Calculated properties

gaseous SeOF2, name: difluorooxoselenium; G0W0@ωB97X-D3(BJ)//ωB97X-D3(BJ) (remark: not checked against measurements); binding energy of occupied level 9 (counted from the highest, with levels of like energy grouped): 23.3 eV; binding energy of occupied level 10 (counted from the highest, with levels of like energy grouped): 32.2 eV; binding energy of occupied level 11 (counted from the highest, with levels of like energy grouped): 37.5 eV; binding energy of occupied level 12 (counted from the highest, with levels of like energy grouped): 38.5 eV
Ta on free-standing pristine 1L 1H-MoS2 under +6% biaxial strain (tensile); HSE06+rVV10 on r2SCAN+rVV10 geometries (remark: the same calculation in r2SCAN+rVV10 missed its lab check; the top is a crossing of two electronic states); energy relative to the free atom (at the transition state for passing through): -5.70 eV
tetragonal (P42/nmc) Hf0.5Zr0.5O2 with Mg on 6.25% of the cation sites and compensating vacancies on 3.12% of the O sites, clamped to the polar phase's (001) plane at -2% biaxial strain, in its own lowest orientation, one quasi-random Hf15Zr15Mg2O62 cell; HSE06 on r2SCAN+rVV10 geometries (remark: the same calculation in r2SCAN+rVV10 missed its lab check); energy relative to the polar Pca21 film: -9.7 meV per formula unit
bare Cu2O(111), reaction TiCl4 → TiCl3* + Cl* (dissociative adsorption), 1.24 nm² cell; RPBE//r2SCAN+rVV10 (remark: not checked against measurements; other bonds change too); reaction energy (from the separated reactants to the product): -0.99 eV
zircon-type HfSiO4, complex of an interstitial H atom and an Y-on-Hf substitution, in its lowest form at each charge; HSEsol (remark: not checked against measurements); lowest principal value of the elastic dipole (positive if it expands the crystal) (charge 0): 11.4 eV; middle principal value of the elastic dipole (positive if it expands the crystal) (charge 0): 14.1 eV; highest principal value of the elastic dipole (positive if it expands the crystal) (charge 0): 16.2 eV
the transition state of the gas-phase reaction Ru(acac)2(CO) + C6H5OH → RuH(OC6H5)(acac)2(CO), singlet path; second reactant: a molecular model of a phenolic hydroxyl; surface modeled: an oxidised carbon mask, or a resist; acac: acetylacetonate; ωB97X-D3(BJ); magnitude of the imaginary frequency: 245 cm-1; C-H distance (additional bond between the two reactants): 1.38 Å; C-H Mayer bond order (additional bond between the two reactants): 0.36; total Hirshfeld charge on the first reactant's atoms: 0.36 e
the gas-phase dissociation YCp2(SH) → YCp2 + SH; r2SCAN-D4//ωB97X-D3(BJ) (remark: not checked against measurements); bond dissociation energy at 0 K: 4.20 eV
CH3F/Mo5Si3(110) (Si-terminated); optB88-vdW//rev-vdW-DF2 (remark: the same calculation in rev-vdW-DF2 missed its lab check); adsorption energy (negative if bound): -0.27 eV; formation energy (against CH4(g), HF(g) and H2(g)): 0.81 eV